First-principles data

DFT-r2SCAN predicts that Ti2PdSi2 in C2/m has a unit-cell edge length a of 9.916 angstrom, a unit cell dimension b of 3.800 angstrom and a lattice parameter c of 9.042 angstrom.